When NiPd4Hg3 (#123) is calculated with DFT (r2SCAN), the density is 13.79 g/cc, the atomisation energy per atom is 2.95 eV/atom and the density of states at the Fermi energy is 0.419 per eV per atom.

We ran DFT (r2SCAN) on Li2TaO3 (#26) and found that its density is 7.19 g/cc, its decomposition energy (negative if stable) is 24 meV/atom and its atomisation energy per atom is 5.92 eV/atom.